Calculated properties

indium zinc oxide (amorphous, 1 In per 1 Zn), In atom (bonded to 6 O; 3.88 Å from the defect) at an O vacancy with one H 4.1 Å away (charge -1; as H on metal; the missing O was bonded to 2 In and 2 Zn; the metals nearest to the vacant site are Zn at 1.6 Å, In at 1.8 Å, In at 2.5 Å, In at 3.1 Å and Zn at 3.3 Å); r²SCAN (remark: not checked against measurements; a learned potential made the glass; metals trap two of the electrons, and in HSE06 such forms are almost never as stable as charge +1; without the cell's charged background, about 0.2 eV higher per unit of positive charge; with the core hole its sign may differ); initial-state In 1s binding-energy shift (relative to its element's mean in the defect-free film) -0.23 eV; initial-state In 1s binding-energy shift (relative to the same atom without the defect) 0.05 eV
the reaction SiI2OC(CH3)(CHC(CH3)(O))* → SiIOC(CH3)(CHC(CH3)(O))* + I* on Sc/Si-terminated ScSi(010) (axes c < a < b); r2SCAN+rVV10//rev-vdW-DF2 (remark: not checked against measurements); reaction energy (each species adsorbed separately) -1.31 eV
anatase TiO2 (I41/amd), vanadium (V, which isn't a vacancy) on Ti's site, charge -1, spin 1, about C2v symmetry, nucleus: O with 2 Ti at 1.88 to 1.95 Å and 1 V at 1.97 Å, 1.97 Å from the atom with the most spin, mean of 2 alike; HSE (remark: the sign means little, as η is near 1); quadrupole coupling eQVzz/h of ¹⁷O -1.26 MHz; field-gradient asymmetry η 0.93
reaction Ti(CH3)Cl3* + AlH2* → Ti(CH3)Cl2* + AlH2Cl* on the Al-terminated Al3Ti(110) surface; rev-vdW-DF2 (remark: this method missed its lab check); activation barrier from the separately adsorbed reactants 0.36 eV
gas-phase dissociative electron attachment e⁻ + SiPhCl2 → SiPhCl + Cl⁻; CCSD(T)//ωB97X-D3(BJ) (remark: not checked against measurements); thermochemical threshold energy at 0 K -0.34 eV
Si3H8 adsorbed on the Si-terminated Mo3Si(110) surface precovered with 8.9 Si atoms/nm², 1.35 nm² cell; rev-vdW-DF2; net Bader charge on the adsorbate -0.05 e; work function change on adsorption -0.05 eV; highest harmonic wavenumber of the adsorbate 2155 cm-1
aqueous cleavage of the Si-B bond of SiH2(OH)-BH3⁻ (a cluster model of boron-doped silicon) by HF2⁻ with NH4⁺, 3 further explicit waters, etchant at 1 mol/L, its parts already together, direct path with no adduct; PBE0-D3(BJ)/SMD//B3LYP-D4 (remark: this method missed its lab check; the change with temperature is unreliable); log10 of the Eyring rate per bond in s⁻¹ (80 °C, 1 mol/L of preassociated etchant) -1.0
MgO (Fm-3m), Fe on Mg's site, charge +2, spin 2, about D4h symmetry, nucleus: Mg with 6 O at 2.06 to 2.16 Å, 4.25 Å from the atom with the most spin, mean of 2 alike; DD-PBE0 on HSE06 geometries; quadrupole coupling eQVzz/h of ²⁵Mg 2.06 MHz; net spin on the atom (in its Voronoi cell) 0.005 electrons
encounter complex of RuCl4 and H2O en route to the oxidative-addition product RuH(OH)Cl4 in the gas phase, singlet; ωB97X-D3(BJ); total Hirshfeld charge on the first reactant's atoms -0.16 e
monoclinic HfO2 (P21/c, no. 14), complex formed by niobium replacing hafnium and silicon replacing hafnium (Nb_Hf–Si_Hf), net spin 1 μB at charge -2 and 2 μB at charge -3; HSE (remark: may be a broken-symmetry spin state; the pair isn't bound at some charges; the carrier changes its orbital on the way; such barriers missed their lab check, and real ones can be far lower); classical capture barrier from the configuration-coordinate curves (electron capture at charge -2) 0.08 eV; Marcus capture barrier (electron capture at charge -2) 0.07 eV
SiH4* dissociation to SiH3* + H* on N(CH3)2/Mo(110) with 2.7 N(CH3)2 species/nm², 1.12 nm² cell; optB88-vdW//rev-vdW-DF2 (remark: the same calculation in rev-vdW-DF2 missed its lab check on clean surfaces' barriers; the clean surface's value is doubtful); energy of the transition state less that on the clean surface, both relative to the gas -0.08 eV
zinc-blende GaP (F-43m), Ir on Ga's site, in its lowest form at each charge; HSE (remark: the spin is unsure; not checked against measurements); isotropic principal value of the elastic dipole (positive if it expands the crystal) (charge -1, Fermi level at the valence band top) -1.8 eV
Sb adatom on W(211); r2SCAN+rVV10 (remark: not checked against measurements; the program warned about an electronic state; the slab's magnetism may be an artefact); adsorption energy from the free atom (negative if bound) -5.368 eV
wurtzite Al0.86Sc0.14N(0001) sandwiched between short-circuited Co(0001) electrodes, 8 cation planes thick, ordered alloy with zigzag chains of the rarer cation, hcp Co strained to fit the film, abrupt single-domain model, planes counted from the interface that the polarization points away from; r2SCAN+rVV10 (remark: not checked against measurements; an electrode reconstructed); density of states at the Fermi level in cation plane 1 0.013 per eV per cation; density of states at the Fermi level in cation plane 2 0.0017 per eV per cation; density of states at the Fermi level in cation plane 3 0.00016 per eV per cation; density of states at the Fermi level in cation plane 4 3e-05 per eV per cation; density of states at the Fermi level in cation plane 5 8.2e-05 per eV per cation; density of states at the Fermi level in cation plane 6 0.00049 per eV per cation
reaction Ir(CH2CHCHCH2)(Cp)* → Ir(cyclo[CCHCHCHCH])(CH2CHCHCH2)* + H* on Ir(111) precovered with 5.6 NH per nm², 1.61 nm² cell; r2SCAN+rVV10//rev-vdW-DF2 (remark: the same calculation in rev-vdW-DF2 missed its lab check on clean surfaces' barriers; the layer rearranges into a lower form than its reference; the layer has a lower arrangement that the search missed; counts from the reactant's rearranged layer; the top may be too high, as its layer is in a higher form than the reactant's; the search may have missed a lower arrangement of the layer); activation barrier from the adsorbed reactant 0.51 eV
HfZrO4 (Pc), Al on Zr's site next to F on O's site, polar orthorhombic phase, Hf and Zr in alternate (001) planes, charge +1, spin 1/2, on the O site with 2 Hf and 1 Zr at a mean 2.11 Å, about C1 symmetry, nucleus: Hf with 7 O at 2.02 to 2.30 Å, 2.3 Å from the atom with the most spin; DD-PBE0 on HSE06 geometries (remark: a lower, rearranged state exists); net spin on the atom (in its Voronoi cell) -0.006 electrons
m-ZrO2, complex formed by aluminum replacing zirconium and hafnium replacing zirconium (Al_Zr–Hf_Zr), charge 0, spin 1/2, about C1 symmetry, nucleus: Al with 6 O at 1.85 to 2.11 Å, part of the defect, 2.11 Å from the atom with the most spin; DD-PBE0 on HSE06 geometries (remark: a lower, rearranged state exists); quadrupole coupling eQVzz/h of ²⁷Al 6.44 MHz; net spin on the atom (in its Voronoi cell) -0.007 electrons
gaseous MnCp(CO)(PF3), name: carbonyl(cyclopentadienyl)(trifluorophosphine)manganese; ωB97X-D3(BJ) (remark: a ground state's spin is unsure); shortest Mn-C distance (center to ligand) 1.853 Å; longest Mn-C distance (center to ligand) 2.177 Å; Mn-P distance 2.119 Å; C-Mn-Cp angle 131 degrees; C-Mn-P angle 102 degrees; Cp-Mn-P angle 127 degrees
sinoite (Si2N2O), chromium replacing silicon (Cr_Si), charge 0, spin 1, about C1 symmetry, nucleus: Si with 1 O at 1.62 Å and 3 N at 1.72 Å, 3.06 Å from the atom with the most spin; DD-PBE0 on HSE06 geometries (remark: the isotropic part lacks core polarization); isotropic ²⁹Si hyperfine coupling a -10.2 MHz; axial ²⁹Si hyperfine coupling b (A∥ = a + 2b) -1.11 MHz
Pca2₁ HfO2 with La on 6.25% and Nb on 6.25% of the cation sites, (001) film at -2% biaxial strain, one quasi-random Hf28La2Nb2O64 cell, uniform polarization reversal through the tetragonal structure; GGA-PBEsol (remark: the same calculation in r2SCAN+rVV10 missed its lab check; real films switch at far lower fields); intrinsic coercive field from the path's steepest slope (forward) 12.5 MV/cm; intrinsic coercive field from the path's steepest slope (backward) 14.0 MV/cm
gas-phase ligand exchange Ti(CH3)2Cp2 + SiH2Cl2 → Ti(CH3)Cp2Cl + SiH2ClCH3; ωB97M-V//ωB97X-D3(BJ); Eckart tunneling factor at the highest transition state (100 °C) 1; Eckart tunneling factor at the highest transition state (200 °C) 1; Eckart tunneling factor at the highest transition state (300 °C) 1; Eckart tunneling factor at the highest transition state (400 °C) 1
4H-SiC, complex formed by arsenic replacing silicon and chlorine replacing carbon (As_Si–Cl_C), 4H polytype, charge +1, spin 1/2, on the hexagonal site of C and the hexagonal site of Si, about Cs symmetry, nucleus: Si with 3 C at 1.83 Å and 1 Cl at 2.45 Å, with the most spin; PBEsol on HSE06 geometries; net spin on the atom (in its Voronoi cell) 0.235 electrons
the reaction Rh(EtCp)(cod)* → Rh(cyclo[CH2CH2CHCHCH2CHCHCH])(EtCp)* + H* on Rh(111) precovered with 10.2 H per nm², 1.57 nm² cell, cod: 1,5-cyclooctadiene; harmonic transition-state theory on r2SCAN+rVV10//rev-vdW-DF2 (remark: the same calculation in rev-vdW-DF2 missed its lab check on clean surfaces' barriers; any barrier to entering the layer is left out; the slab's lower magnetic state isn't used; may be too fast, as any rise to the separated fragments isn't counted); log10 of the reaction probability per collision from the gas (300 °C, if the layer doesn't block it) 0.0
indium zinc oxide (amorphous, 1 In per 3 Zn), Zn atom (bonded to 4 O; 3.48 Å from the defect) at an O vacancy with one H 4.1 Å away (charge -1; as H on metal; the missing O was bonded to 1 In and 3 Zn; the metals nearest to the vacant site are In at 1.4 Å, Zn at 1.8 Å, Zn at 2.1 Å, Zn at 2.7 Å and Zn at 3.3 Å); r²SCAN (remark: such values missed their lab check; a learned potential made the glass; it may ionize in a larger cell; metals trap two of the electrons, and in HSE06 such forms are almost never as stable as charge +1; the sign means little, as η is near 1); quadrupole coupling C_Q of ⁶⁷Zn -27.7 MHz; field-gradient asymmetry η 0.91
reaction Al(N(CH3)2)3* → Al(N(CH3)2)2* + N(CH3)2* on Al-terminated RuAl(100) precovered with 1.9 dmbd per nm², 1.61 nm² cell, dmbd: 2,3-dimethylbutadiene; optB88-vdW//rev-vdW-DF2 (remark: the same calculation in rev-vdW-DF2 missed its lab check on clean surfaces' barriers; the layer rearranges into a higher form than its reference, and a lower one may exist; it binds differently on the clean surface); energy of the transition state less that on the clean surface, both relative to the gas 2.88 eV
SiH4* dissociation into SiH3* and H* on Si-terminated NbSi2(10-12) with 6.5 preadsorbed Br atoms per nm², 1.53 nm² cell; harmonic transition-state theory on RPBE//rev-vdW-DF2 (remark: the surface itself rearranges; the reactant is unbound in this method, so this means little); log10 of the forward rate constant in s⁻¹ (200 °C) -0.5; log10 of the forward rate constant in s⁻¹ (300 °C) 1.4; log10 of the forward rate constant in s⁻¹ (400 °C) 2.7
second transition state in the aqueous cleavage of the Si-Si bond of SiH(OSiH3)(SiH3)-SiH3 (a cluster model of silicon's native oxide) by NH2O⁻, 3 further explicit waters, etchant at 1 mol/L, associative path; at this point: Si-Si breaks; B3LYP-D4/C-PCM; Si-Si distance (bond to the leaving group) 3.157 Å; magnitude of the imaginary frequency 69 cm-1
diamond cubic Si (Fd-3m, no. 227), complex formed by a substitutional bismuth atom and a substitutional bismuth atom (Bi_Si–Bi_Si), net spin 1 μB at charge +1 and 0 μB at charge 0; DD-r2SCAN (remark: one charge is never the lowest (negative U); it has rearranged away from the named sites; the pair isn't bound at some charges; such values missed their lab check); vertical photoionization energy (electron release from charge 0) 0.67 eV; vertical emission energy if radiative (hole capture at charge 0) 0.47 eV
diamond(100)-(2×1), with one H on each dimer atom, after replacing 15.8 H per nm² by Br, 1.01 nm² cell; HSE06//r2SCAN+rVV10 (remark: a rebuilt layer, which a real surface needn't reach; r2SCAN+rVV10 missed its lab check on level shifts); shift of the vacuum level from the unmodified surface (against the potential deep in the slab) 2.21 eV
amorphous In-Ga-Zn oxide (In:Ga:Zn = 1:4:1), O atom (bonded to 1 In and 2 Ga; 3.18 Å from the defect) at an O vacancy (charge +2; the missing O was bonded to 1 In, 1 Ga and 1 Zn; nearest metals Zn at 2.2 Å, In at 2.4 Å, Ga at 2.7 Å, Ga at 3.2 Å and Ga at 3.8 Å); r²SCAN (remark: not checked against measurements; a learned potential made the glass; without the cell's charged background, about 0.2 eV higher per unit of positive charge; with the core hole its sign may differ); initial-state O 1s binding-energy shift (relative to its element's mean in the defect-free film) -0.29 eV; initial-state O 1s binding-energy shift (relative to the same atom without the defect) -0.12 eV
H-adsorbed β-Si3N4(0001) (rearranged, initially bare, 5.3 atoms/nm²), reaction 1/2 H2(g) → H(surface), 1.50 nm² cell; r2SCAN+rVV10 (remark: not checked against measurements; a rebuilt layer, which a real surface needn't reach; its edge-sharing tetrahedra may be unusually reactive); mean reaction energy (from zero up to this coverage) -1.32 eV; mean reaction energy (from 4.0 per nm² up to this coverage) -0.98 eV
amorphous InGaZnO_x (In/Ga/Zn molar ratio 1/1/2), O atom (bonded to 1 Ga and 2 Zn; 2.69 Å from the defect) at an O vacancy holding one H (charge -1; as H on metal; the missing O was bonded to 2 Ga and 1 Zn; nearest metals Ga at 1.5 Å, Ga at 1.7 Å, Zn at 2.1 Å, Zn at 3.2 Å and Zn at 3.4 Å); LAK on r2SCAN geometries (remark: such values missed their lab check; a learned potential made the glass; metals trap two of the electrons, and in HSE06 such forms are almost never as stable as charge +1); quadrupole coupling C_Q of ¹⁷O 3.38 MHz